{"formula": "Tl2SnSb2Se6", "sg": "P-3, no. 147", "xc": "r2SCAN+rVV10", "ρ [g cm⁻³]": 6.29, "energy relative to the most stable decomposition products [meV atom⁻¹]": 18, "E_coh [eV atom⁻¹]": 3.09}
{"formula": "Li2MgGeO4", "sg": "Pc, no. 7", "xc": "r2SCAN meta-GGA", "ρ [g cm⁻³]": 3.35, "energy relative to the most stable decomposition products [meV atom⁻¹]": -15, "E_coh [eV atom⁻¹]": 4.87}
{"formula": "Fe6CoSi", "sg": "R3m, no. 160", "xc": "r2SCAN meta-GGA", "ρ [g cm⁻³]": 7.72, "energy relative to the most stable decomposition products [meV atom⁻¹]": 14, "E_coh [eV atom⁻¹]": 4.84, "density of states at the Fermi energy [per eV per atom]": 0.56}
{"formula": "Cd4Te3Se", "sg": "Pmn2_1, no. 31", "xc": "r2SCAN+rVV10", "ρ [g cm⁻³]": 5.74, "energy relative to the most stable decomposition products [meV atom⁻¹]": 7, "E_coh [eV atom⁻¹]": 2.50}
{"formula": "MgI2·2H2O", "sg": "C2/m, no. 12", "xc": "r2SCAN+rVV10", "ρ [g cm⁻³]": 3.36, "energy relative to the most stable decomposition products [meV atom⁻¹]": 0, "E_coh [eV atom⁻¹]": 3.38}
{"formula": "Sr3Y4O9", "sg": "R32, no. 155", "xc": "r2SCAN+rVV10", "ρ [g cm⁻³]": 4.95, "energy relative to the most stable decomposition products [meV atom⁻¹]": 91, "E_coh [eV atom⁻¹]": 6.57}
{"formula": "Li6MgGa2", "sg": "R-3m, no. 166", "xc": "r2SCAN meta-GGA", "ρ [g cm⁻³]": 2.31, "energy relative to the most stable decomposition products [meV atom⁻¹]": 25, "E_coh [eV atom⁻¹]": 2.07, "density of states at the Fermi energy [per eV per atom]": 0.27}
{"formula": "YScSi2O7", "sg": "P2/c, no. 13", "xc": "r2SCAN meta-GGA", "ρ [g cm⁻³]": 3.72, "energy relative to the most stable decomposition products [meV atom⁻¹]": 8, "E_coh [eV atom⁻¹]": 6.86}
{"formula": "FeCo2B", "sg": "Pnma", "xc": "r2SCAN meta-GGA", "ρ [g cm⁻³]": 8.05, "energy relative to the most stable decomposition products [meV atom⁻¹]": 74, "E_coh [eV atom⁻¹]": 5.26, "density of states at the Fermi energy [per eV per atom]": 0.59}
{"formula": "WC-type ZrSe", "sg": "P-6m2, no. 187", "xc": "r2SCAN meta-GGA", "ρ [g cm⁻³]": 7.03, "energy relative to the most stable decomposition products [meV atom⁻¹]": -143, "density of states at the Fermi energy [per eV per atom]": 0.08}
{"formula": "Mn2PdB", "sg": "Cmcm", "xc": "DFT (PBEsol)", "ρ [g cm⁻³]": 8.88, "energy relative to the most stable decomposition products [meV atom⁻¹]": 239, "density of states at the Fermi energy [per eV per atom]": 0.50}
{"formula": "Y2Si3O3N4", "sg": "P-421m", "xc": "r2SCAN meta-GGA", "ρ [g cm⁻³]": 4.30, "energy relative to the most stable decomposition products [meV atom⁻¹]": 26, "E_coh [eV atom⁻¹]": 6.50}
{"formula": "NiIrO4", "sg": "P2/c, no. 13", "xc": "r2SCAN meta-GGA", "ρ [g cm⁻³]": 8.76, "E_coh [eV atom⁻¹]": 4.77, "density of states at the Fermi energy [per eV per atom]": 0.22}
{"formula": "TiTa2C3", "sg": "P-3m1, no. 164", "xc": "r2SCAN meta-GGA", "ρ [g cm⁻³]": 11.42, "energy relative to the most stable decomposition products [meV atom⁻¹]": 22, "E_coh [eV atom⁻¹]": 8.07, "density of states at the Fermi energy [per eV per atom]": 0.29}
{"formula": "La2GdO3", "sg": "P-3m1, no. 164", "xc": "r2SCAN meta-GGA", "ρ [g cm⁻³]": 8.25, "energy relative to the most stable decomposition products [meV atom⁻¹]": 41, "E_coh [eV atom⁻¹]": 6.44, "density of states at the Fermi energy [per eV per atom]": 0.48}
{"formula": "NiP4O11", "sg": "P2_1/c, no. 14", "xc": "r2SCAN+U+rVV10", "ρ [g cm⁻³]": 2.96, "energy relative to the most stable decomposition products [meV atom⁻¹]": 1}